{"compound": "MoOCl4 adsorbed on Mo(321) precovered with 7.2 Cl per nm²", "system": "1.11 nm² cell", "method": "rev-vdW-DF2", "remark": "this method missed its lab check on clean surfaces; an adsorbed state may be short-lived; it may split as it lands", "adsorption energy, with more negative values meaning stronger binding [eV]": -2.91, "change in adsorbate binding energy from the clean surface (positive = weakened, negative = strengthened) [eV]": 3.96}